## monomeric trimethylaluminum on bare Mo(110), intact molecule, surface coverage 0.89 nm^-2
rev-vdW-DF2 results
remark: the same calculation in r2SCAN+rVV10 missed its lab check; at best metastable, as a reacted form is lower in r2SCAN+rVV10
E(adsorbate/surface) − E(surface) − ½E(Al2Me6): -1.41 eV